Calculated properties

(010) AlGa4P4Sb surface (Cm), 3.9 Å film; SevenNet-l3i5 (machine-learned potential); specific surface energy: 0.5 J/m^2
(11-20) Co5NiRh surface (R3m), 6.3 Å film; DFT (r2SCAN); specific surface energy: 2.4 J/m^2
MgNiN (P4/mmm), (110) surface, 11.0 Å film; DFT (LDA) (remark: doubtful: it includes the strain energy of another functional's geometry); specific surface energy: 1.0 J/m^2
(010) CdS2Zn surface (Pmc2_1), 13.8 Å film; DFT-PBEsol; specific surface energy: 0.4 J/m^2
(110) Ca2Cr3O8 surface (C2/m), 10.2 Å film; DFT (r2SCAN) (remark: doubtful: it includes the strain energy of another functional's geometry); specific surface energy: 0.9 J/m^2
(001) Co4Ni surface (C2/m), 10.5 Å film; MEAM (force field); specific surface energy: 2.1 J/m^2
(111) BMn2Rh6 surface (Fm-3m), 4.5 Å film; DFT-PBEsol; specific surface energy: 2.4 J/m^2
(110) MoSi2Ta3 surface (Fmm2), 4.3 Å film; DFT (LDA) (remark: doubtful: it includes the strain energy of another functional's geometry); specific surface energy: 2.7 J/m^2
(101) La2PdRh2 surface (P4/mbm), 6.9 Å film; DFT-PBEsol; specific surface energy: 1.1 J/m^2
(010) CrNb5 surface (Cmmm), 20.0 Å film; HSE12s (remark: doubtful: it includes the strain energy of another functional's geometry); specific surface energy: 2.2 J/m^2
(10-10) rhombohedral Ni3Se2 surface (R32), 10.3 Å film; r2SCAN+rVV10; specific surface energy: 1.2 J/m^2
(101) V8W surface (I4/mmm), 5.7 Å film; DFT (r2SCAN); specific surface energy: 3.0 J/m^2
(001) BiO4Y surface (P2/c), 10.9 Å film; hybrid DFT (HSE06); specific surface energy: 1.0 J/m^2
(11-20) AuInSc surface (P-6m2), 7.0 Å film; r2SCAN+SOC (remark: doubtful: it includes the strain energy of another functional's geometry); specific surface energy: 1.3 J/m^2
(101) Co4CuSc5 surface (P4/mmm), 12.0 Å film; DFT (r2SCAN); specific surface energy: 2.2 J/m^2
(10-10) Ga3Ge2NiSc3 surface (P-62m), 11.4 Å film; hybrid DFT (HSE06) (remark: doubtful: it includes the strain energy of another functional's geometry); specific surface energy: 1.0 J/m^2